Computed values

Q: What does PBEsol give for KBiHf2O6 in Amm2, no. 38 (at 8 gigapascals) (remark: doubtful)?
A: The electron effective mass m* is 1.01 m_0.

Task: estimate the PET-MAD-S 1.6 (machine-learned potential) result for PbHgSe2 in P3m1, no. 156.
Answer: volume per atom 34.6 Å3/atom

Task: estimate the HSE06@PBE result for Na2TaNbO6 in P4/mmm, no. 123 (shear strain of +2.25% between the [001] and [100] directions).
Answer: calculated energy gap 3.57 eV

Q: What does WC give for TiCrRu2N2 in P4mm (remark: doubtful: it includes the strain energy of another functional's geometry)?
A: The E_form is -0.04 eV atom⁻¹.

Q: What does r2SCAN+rVV10 give for InGaSeTe in R3m (+2.4% biaxial strain in the (0001) plane)?
A: The calculated energy gap is 0.30 eV.

Q: What does SCAN give for beta-Sn3N4 in P6_3/m, no. 176 (-1% (0001) biaxial strain)?
A: The volume per atom is 16.4 Å3/atom.

Q: What does HSE06@PBE give for MgZnO2 in Amm2, no. 38?
A: The calculated energy gap is 3.72 eV.
In experiments on Mg0.5Zn0.5O (alloy), the band gap is 4.5 eV (film, metastable solid solution).

Task: estimate the LDA result for Co3NiSi8 in Pmmm, no. 47 (uniaxial strain ε = +1% along [001]).
Answer: electronic density of states near the Fermi level (within about 0.4 eV) 0.284 states/eV per atom

Task: estimate the r2SCAN+rVV10 result for Sn2Ge3 in Cm, no. 8 (remark: doubtful: it includes the strain energy of another functional's geometry).
Answer: E_form 0.04 eV atom⁻¹

Task: estimate the PBE result for Sr2RuNbO6 in I4/m, no. 87 (under biaxial strain of +1.5% in the (001) plane, other dimensions fixed).
Answer: electronic density of states near the Fermi level (within about 0.2 eV) 0.356 states/eV per atom, spin polarization around the Fermi energy -63.57 % and maximum site-projected spin moment 0.634 μ_B

Task: estimate the PBE result for InAl3O6 in Cm, no. 8.
Answer: volume per atom 10.9 Å3/atom

Task: estimate the PBEsol result for Lu6GaAlC2 in P4/mmm, no. 123 (remark: doubtful).
Answer: electronic density of states near the Fermi level (within about 0.2 eV) 0.178 states/eV per atom

Task: estimate the PBEsol result for Zr3MoN4 in Cmmm (at 6 GPa).
Answer: electronic density of states near the Fermi level (within about 0.2 eV) 0.312 states/eV per atom

Q: What does LAK give for LiFeH4 in Cmmm, no. 65?
A: The electronic density of states near the Fermi level (within about 0.2 eV) is 0.375 states/eV per atom, the spin polarization around the Fermi energy is -86.34 % and the maximum site-projected spin moment is 2.133 μ_B.

Task: estimate the AM05 result for NbTi3Si2Ge2 in Pmmm, no. 47 (remark: doubtful: it includes the strain energy of another functional's geometry).
Answer: E_form -0.52 eV atom⁻¹

Task: estimate the LDA result for In4S5Se in C2, no. 5 (uniaxial strain ε = +0.5% along [100]).
Answer: lattice parameter a 11.46 Å, cell length b 6.543 Å, c lattice constant 7.047 Å, theoretical density 5.279 g/cm³, mean NN distance 2.542 Å and d_min(In–first shell) 2.524 Å

Q: What does PET-OMat-S (machine-learned potential) give for Cs2SnPbI6 in P4/m, no. 83?
A: The E_form is -1.12 eV atom⁻¹.

Task: estimate the rev-vdW-DF2 result for SnGe3Se4 in Pm, no. 6 (-3% (001) biaxial strain).
Answer: lattice parameter a 4.284 Å, cell length b 3.844 Å, c lattice constant 11.37 Å, theoretical density 5.786 g/cm³, mean NN distance 2.610 Å and d_min(Sn–first shell) 2.788 Å

Task: estimate the HSE06@PBE result for Cd2InGaO5 in P63/mmc.
Answer: calculated energy gap 1.62 eV

Task: estimate the PBEsol result for In3GaP4 in R3m, no. 160 (-1.6% (0001) biaxial strain).
Answer: electron effective mass m* 0.07 m_0

Q: What does PBEsol give for NaNF6 in Fm-3m?
A: The lowest zone-center optical phonon frequency (negative if imaginary) is -73.07 cm-1, the average electronic part of the relative permittivity is 1.951, the polarization-averaged long-wavelength refractive index is 1.397 and the birefringence (ne − no) is 0.000.

Task: estimate the PBE+D3(BJ) result for an isolated sheet of Sb2Te3.
Answer: conduction band minimum below the vacuum level 4.12 eV

Task: estimate the r2SCAN result for Ba2ZrTiO6 in Pmm2.
Answer: largest Ba–ligand distance in the first coordination shell 3.005 Å

Q: What does LDA give for PtNiSi in P63/mmc?
A: The N(EF) is 0.549 states/eV per atom.